Relaxed structures from a DFT study of a free-standing (112) film of 8 cation layers cut from tetragonal (P42/nmc) Hf0.5Zr0.5O2; indexed on a 3.6 × 3.6 × 5.2 Å cell, Hf and Zr in alternate planes, with 1 NH3 taken up on each face per 37 Å² cell

They can include metastable forms, forms that only their symmetry keeps from distorting, and reference structures, such as a clean host or a free molecule. Many lattices were held, and may come from another functional. Learned potentials proposed many of the starting structures, and made any amorphous part.

A film (6 H, 8 Hf, 2 N, 32 O and 8 Zr atoms), relaxed in r2SCAN+rVV10:
56
Lattice="5.0625 0 0 0 7.2434 0 0 0 30.6" pbc="T T F"
H 2.212 2.231 7.016
H 4.228 6.592 6.987
O 3.791 0.197 7.128
H 0.922 2.43 7.991
N 1.942 2.367 7.991
O 4.51 5.2 8.651
Zr 2.999 0.499 8.898
Hf 3.03 3.986 9.144
O 2.027 5.883 9.078
O 4.218 2.273 9.189
Zr 0.423 5.746 10.341
O 1.527 3.703 10.53
O 4.141 0.103 10.597
O 1.586 0.712 10.681
Hf 0.139 2.165 10.949
O 4.062 4.181 11.003
O 1.348 5.721 12.24
O 3.846 1.988 12.439
Hf 2.601 0.336 12.503
Zr 2.643 4.103 12.594
O 1.332 2.403 12.751
O 3.755 5.991 12.934
O 1.415 0.237 14.158
O 3.92 3.866 14.239
Zr 0.108 2.259 14.418
Hf 0.077 5.903 14.416
O 1.42 4.333 14.506
O 3.998 0.6 14.662
O 1.463 2.165 15.947
O 3.953 5.675 16.101
Zr 2.639 0.506 16.188
Hf 2.608 4.107 16.189
O 3.945 2.53 16.447
O 1.389 6.144 16.364
O 1.227 4.019 17.673
O 3.866 0.364 17.853
Zr 0.114 5.906 18.014
Hf 0.074 2.43 18.099
O 1.318 0.777 18.167
O 3.883 4.287 18.366
O 1.536 5.828 19.602
Hf 2.674 0.601 19.656
O 4.122 2.053 19.922
O 1.615 2.66 20.008
O 4.064 6.307 20.074
Zr 2.958 4.261 20.264
O 1.692 0.491 21.417
O 4.564 4.126 21.526
Hf 0.503 6.022 21.461
Zr 0.471 2.263 21.706
O 1.984 4.809 21.953
H 3.457 0.334 22.613
N 4.476 0.398 22.613
O 1.267 2.57 23.473
H 4.744 0.534 23.589
H 1.703 3.419 23.613

A film (6 H, 8 Hf, 2 N, 32 O and 8 Zr atoms), relaxed in r2SCAN+rVV10:
56
Lattice="5.0625 0 0 0 7.2434 0 0 0 32.3" pbc="T T F"
H 2.116 0.4 6.989
O 2.467 0.166 7.847
H 4.032 3.996 7.911
H 3.232 5.448 7.921
N 3.34 4.557 8.395
O 1.027 2.167 9.612
Zr 2.278 0.476 9.77
O 3.481 2.191 9.931
Hf 2.265 3.8 9.963
O 1.42 5.749 10.144
O 4.011 7.211 10.818
Hf 4.876 2.049 11.341
O 3.602 4.14 11.592
Zr 5.032 5.686 11.6
O 1.377 0.708 11.787
O 1.047 3.687 11.791
O 4.032 1.621 13.167
O 1.169 5.831 13.261
Zr 2.42 4.137 13.445
O 3.686 6.059 13.413
Hf 2.362 0.429 13.585
O 1.628 2.351 14.08
O 4.202 3.88 14.557
Hf 4.916 5.813 15.087
Zr 4.904 2.081 15.179
O 1.111 0.224 15.295
O 3.639 0.41 15.436
O 1.654 4.705 15.411
O 1.108 2.363 16.866
O 4.186 5.311 16.891
O 3.642 2.549 17.007
Zr 2.373 0.692 17.124
Hf 2.386 4.203 17.214
O 1.672 6.137 17.744
O 4.163 0.421 18.219
Hf 4.895 2.343 18.717
O 1.157 3.957 18.889
Zr 4.952 5.878 18.858
O 3.702 4.184 19.043
O 1.505 1.153 19.135
O 3.916 2.06 20.515
O 3.58 6.33 20.511
Zr 2.502 4.333 20.702
O 1.072 5.878 20.711
Hf 2.348 0.725 20.961
O 1.485 2.805 21.484
O 3.957 4.267 22.155
Hf 4.798 6.217 22.341
O 0.954 0.582 22.371
Zr 4.813 2.297 22.531
O 3.561 0.606 22.691
N 0.812 5.46 23.908
H 0.705 4.569 24.381
H 1.503 6.021 24.392
O 5.008 2.607 24.455
H 4.658 2.368 25.311

A film (6 H, 8 Hf, 2 N, 32 O and 8 Zr atoms), relaxed in r2SCAN+rVV10:
56
Lattice="5.0625 0 0 0 7.2434 0 0 0 31.7" pbc="T T F"
H 1.496 4.004 7.023
H 2.575 2.781 7.067
N 2.062 3.436 7.645
H 0.962 2.016 8.6
O 0.855 1.273 9.235
O 3.83 5.809 9.305
Hf 2.584 4.14 9.55
O 1.383 5.833 9.535
Zr 2.637 0.206 9.797
O 3.426 2.197 9.918
O 0.855 3.667 10.6
Zr 0.068 5.65 11.068
Hf 0.039 1.948 11.202
O 3.878 0.103 11.46
O 1.352 0.292 11.483
O 3.419 4.477 11.48
O 3.867 2.228 12.89
O 0.81 5.135 12.942
O 1.327 2.379 13.04
Hf 2.594 0.558 13.205
Zr 2.61 4.049 13.297
O 3.329 6.005 13.798
O 0.784 0.235 14.264
Zr 0.08 2.194 14.757
Hf 0.079 5.679 14.875
O 3.87 3.872 15.024
O 3.282 1.151 15.099
O 1.342 3.992 15.161
O 3.873 6.023 16.535
O 0.751 1.621 16.597
O 1.339 6.144 16.674
Hf 2.61 4.336 16.821
Zr 2.612 0.577 16.941
O 3.315 2.536 17.434
O 0.798 4.01 17.9
Zr 0.079 5.966 18.401
Hf 0.063 2.214 18.492
O 3.858 0.393 18.658
O 1.337 0.544 18.805
O 3.341 4.881 18.755
O 3.883 2.48 20.214
O 1.346 2.669 20.237
O 0.888 5.541 20.217
Hf 2.57 0.824 20.495
Zr 2.599 4.365 20.63
O 3.385 6.348 21.099
O 0.896 0.575 21.781
Zr 0.105 2.567 21.899
Hf 0.053 5.877 22.147
O 3.915 4.184 22.163
O 1.299 4.206 22.391
O 3.386 1.5 22.462
H 3.493 0.757 23.098
N 4.596 6.583 24.052
H 0.048 7.238 24.628
H 4.031 6.016 24.677

A film (6 H, 8 Hf, 2 N, 32 O and 8 Zr atoms), relaxed in r2SCAN+rVV10:
56
Lattice="5.0625 0 0 0 7.2434 0 0 0 31.9" pbc="T T F"
H 2.91 0.741 6.994
H 3.975 3.987 7.696
H 3.158 5.426 7.692
O 2.784 0.213 7.782
N 3.263 4.534 8.165
O 1.095 2.154 9.511
Zr 2.34 0.497 9.671
Hf 2.304 3.853 9.827
O 3.535 2.244 9.86
O 1.414 5.815 9.953
O 3.9 0.034 10.975
Hf 4.939 2.088 11.244
O 3.621 4.316 11.447
O 1.06 3.754 11.61
Zr 0.124 5.789 11.576
O 1.29 0.616 11.692
O 3.961 1.976 13.042
O 1.454 5.759 13.155
Zr 2.578 4.037 13.286
Hf 2.535 0.426 13.377
O 3.969 6.111 13.434
O 1.568 2.324 13.743
O 3.931 3.941 14.846
O 1.258 0.237 14.984
Zr 0.034 2.262 15.085
Hf 5.059 5.852 15.177
O 3.783 0.631 15.294
O 1.349 4.304 15.298
O 1.2 2.134 16.821
O 3.786 5.709 16.802
Zr 2.479 0.527 16.891
Hf 2.441 4.126 17.02
O 3.731 2.517 17.107
O 1.235 6.135 17.113
O 0.995 4.057 18.427
O 3.621 0.393 18.601
Zr 5.009 5.961 18.748
Hf 4.974 2.359 18.769
O 1.052 0.645 18.931
O 3.654 4.281 18.994
Hf 2.411 0.566 20.45
O 1.38 5.815 20.36
O 1.466 2.576 20.483
O 3.963 2.043 20.674
Zr 2.681 4.226 20.798
O 3.875 6.33 20.815
O 1.188 0.541 22.122
O 4.079 4.166 22.205
Zr 0.287 2.533 22.302
Hf 0.204 5.902 22.284
O 1.452 4.244 22.538
N 4.386 6.485 24.007
O 4.909 2.149 24.188
H 4.508 0.149 24.448
H 3.676 5.956 24.5
H 4.644 2.726 24.906

A film (6 H, 8 Hf, 2 N, 32 O and 8 Zr atoms), relaxed in r2SCAN+rVV10:
56
Lattice="5.0625 0 0 0 7.2434 0 0 0 31.9" pbc="T T F"
H 2.796 3.284 7.018
H 1.593 4.368 7.253
N 2.213 3.719 7.726
H 1.648 1.978 7.978
O 1.71 1.04 8.276
O 4 5.798 9.431
Zr 2.774 0.272 9.704
Hf 2.795 4.135 9.672
O 3.775 2.25 9.834
O 1.569 5.82 9.782
O 1.355 3.633 11.067
Zr 0.16 5.808 11.172
O 1.437 0.681 11.356
O 3.998 0.211 11.491
Hf 4.97 2.193 11.51
O 3.919 4.211 11.595
O 3.612 2.129 13.044
O 1.138 5.683 12.98
Hf 2.485 0.411 13.214
Zr 2.504 4.046 13.214
O 1.109 2.413 13.359
O 3.555 5.96 13.559
O 1.19 0.277 14.821
O 3.768 3.878 14.862
Hf 5.01 5.885 14.971
Zr 5.032 2.249 15.078
O 3.736 0.644 15.163
O 1.253 4.275 15.172
O 1.262 2.129 16.694
O 3.877 5.707 16.691
Hf 2.542 4.147 16.767
Zr 2.579 0.511 16.888
O 3.812 2.542 16.999
O 1.367 6.09 17.036
O 4.098 0.452 18.239
O 1.434 3.957 18.491
Hf 0.029 2.34 18.635
Zr 0.052 5.971 18.645
O 4.01 4.231 18.845
O 1.421 0.723 18.898
O 3.709 2.131 20.262
O 3.598 6.223 20.342
Zr 2.63 4.19 20.361
O 1.095 5.716 20.533
Hf 2.369 0.599 20.706
O 1.21 2.713 20.8
O 3.858 4.169 22.011
O 0.97 0.551 22.108
Hf 4.822 6.125 22.131
Zr 4.81 2.234 22.225
O 3.59 0.558 22.435
O 0.78 5.395 23.61
H 0.83 4.475 23.934
N 0.257 2.669 24.199
H 0.846 2.013 24.703
H 4.742 3.149 24.882

A film (6 H, 8 Hf, 2 N, 32 O and 8 Zr atoms), relaxed in r2SCAN+rVV10:
56
Lattice="5.0625 0 0 0 7.2434 0 0 0 31.7" pbc="T T F"
H 2.779 3.283 6.985
H 1.561 4.354 7.198
N 2.178 3.71 7.681
H 1.619 1.969 7.921
O 1.674 1.03 8.218
O 3.946 5.795 9.394
Hf 2.735 4.133 9.634
Zr 2.722 0.267 9.66
O 1.513 5.822 9.737
O 3.712 2.246 9.803
O 1.272 3.634 10.999
Zr 0.11 5.793 11.134
O 1.384 0.681 11.316
O 3.943 0.201 11.461
Hf 4.914 2.193 11.471
O 3.847 4.213 11.565
O 1.095 5.671 12.937
O 3.563 2.133 13.021
Hf 2.446 0.398 13.157
Zr 2.461 4.054 13.215
O 1.052 2.43 13.311
O 3.509 5.954 13.551
O 1.138 0.285 14.745
O 3.701 3.866 14.888
Zr 4.979 2.266 15.016
Hf 4.972 5.877 14.972
O 3.688 0.659 15.143
O 1.202 4.266 15.136
O 1.168 2.118 16.639
O 3.732 5.745 16.643
Zr 2.446 0.5 16.779
Hf 2.44 4.129 16.81
O 1.172 6.139 16.899
O 3.673 2.476 17.056
O 0.978 4.06 18.234
O 3.559 0.308 18.496
Hf 4.976 2.382 18.645
Zr 4.996 5.959 18.56
O 1.02 0.643 18.76
O 3.625 4.354 18.857
O 1.269 5.809 20.229
Hf 2.365 0.586 20.326
O 1.423 2.583 20.32
O 3.916 2.075 20.461
Zr 2.625 4.253 20.655
O 3.741 6.378 20.856
O 1.116 0.542 21.984
O 4.031 4.168 22.047
Zr 0.19 2.519 22.123
Hf 0.171 5.895 22.191
O 1.4 4.245 22.401
N 4.233 1.854 23.766
O 4.699 6.229 24.047
H 4.296 0.938 24.205
H 3.534 2.413 24.242
H 4.326 5.653 24.715

A film (6 H, 8 Hf, 2 N, 32 O and 8 Zr atoms), relaxed in r2SCAN+rVV10:
56
Lattice="5.0625 0 0 0 7.2434 0 0 0 32" pbc="T T F"
H 2.76 3.269 7.005
H 1.561 4.36 7.232
N 2.176 3.708 7.708
H 1.601 1.971 7.964
O 1.659 1.034 8.264
O 3.956 5.791 9.413
Zr 2.731 0.263 9.687
Hf 2.754 4.126 9.656
O 3.736 2.24 9.813
O 1.526 5.81 9.762
O 1.317 3.619 11.052
Zr 0.118 5.801 11.151
O 1.397 0.669 11.343
O 3.957 0.205 11.471
Hf 4.928 2.186 11.488
O 3.881 4.2 11.573
O 3.572 2.124 13.02
O 1.093 5.666 12.959
Hf 2.444 0.409 13.2
Zr 2.474 4.034 13.209
O 1.079 2.392 13.351
O 3.51 5.948 13.522
O 1.184 0.239 14.838
O 3.767 3.871 14.837
Hf 4.968 5.866 14.914
O 3.724 0.633 15.134
Zr 5.02 2.234 15.072
O 1.258 4.297 15.176
O 1.272 2.127 16.66
O 3.92 5.693 16.66
Hf 2.545 4.16 16.787
Zr 2.59 0.505 16.887
O 3.811 2.531 16.975
O 1.45 6.067 17.142
O 4.13 0.438 18.212
O 1.457 3.889 18.533
Hf 0.025 2.338 18.581
Zr 0.07 5.963 18.675
O 4.004 4.248 18.81
O 1.461 0.806 18.925
O 3.862 2.145 20.275
Zr 2.682 4.225 20.395
O 3.619 6.26 20.353
O 1.117 5.695 20.513
Hf 2.438 0.684 20.722
O 1.413 2.736 21.014
O 3.98 4.197 22.009
O 1.034 0.522 22.106
Hf 4.865 6.158 22.136
Zr 4.903 2.268 22.301
O 3.656 0.612 22.459
N 0.77 5.476 23.793
O 0.272 2.555 24.191
H 0.668 4.584 24.267
H 1.482 6.026 24.261
H 0.366 2.046 24.995

A film (6 H, 8 Hf, 2 N, 32 O and 8 Zr atoms), relaxed in r2SCAN+rVV10:
56
Lattice="5.0625 0 0 0 7.2434 0 0 0 31.8" pbc="T T F"
H 2.844 0.731 7.012
H 4.016 3.983 7.728
H 3.201 5.423 7.732
O 2.81 0.221 7.821
N 3.31 4.532 8.205
O 1.16 2.154 9.563
Zr 2.411 0.501 9.718
O 3.599 2.256 9.921
Hf 2.363 3.855 9.876
O 1.488 5.817 10.013
O 4.019 0.033 10.95
Hf 5.006 2.069 11.3
O 3.667 4.34 11.503
Zr 0.184 5.79 11.618
O 1.112 3.755 11.662
O 1.382 0.62 11.756
O 3.99 1.974 13.078
O 1.476 5.768 13.245
Zr 2.619 4.038 13.323
Hf 2.568 0.454 13.484
O 4.002 6.139 13.467
O 1.6 2.339 13.819
O 3.963 3.952 14.877
O 1.319 0.248 15.113
Zr 0.085 2.273 15.195
Hf 0.05 5.885 15.177
O 3.834 0.65 15.347
O 1.378 4.326 15.381
O 3.929 5.707 16.836
O 1.325 2.164 16.895
Zr 2.606 0.535 17.036
Hf 2.583 4.16 17.006
O 3.893 2.594 17.108
O 1.426 6.103 17.286
O 4.114 0.478 18.403
O 1.441 3.983 18.69
Hf 0.05 2.359 18.793
Zr 0.08 6.009 18.85
O 3.999 4.276 19.001
O 1.418 0.735 19.091
O 3.732 2.184 20.415
Zr 2.65 4.215 20.544
O 3.586 6.279 20.533
O 1.083 5.693 20.764
Hf 2.379 0.679 20.883
O 1.241 2.71 20.944
O 3.912 4.221 22.193
O 0.985 0.552 22.292
Hf 4.775 6.203 22.336
Zr 4.868 2.3 22.417
O 3.599 0.64 22.62
N 0.684 2.84 24.166
O 0.24 5.731 24.18
H 0.596 3.78 24.549
H 1.328 2.294 24.725
H 0.698 6.313 24.788
